Mn8Co4SiGe3 (P-43m, #215) by r²SCAN → density 7.355 g/cm³, mean distance to the nearest neighbour 2.542 Å, lattice constant a 5.925 Å, mean distance from Ge to its 8 nearest neighbours 2.581 Å, mean distance from Si to its 8 nearest neighbours 2.520 Å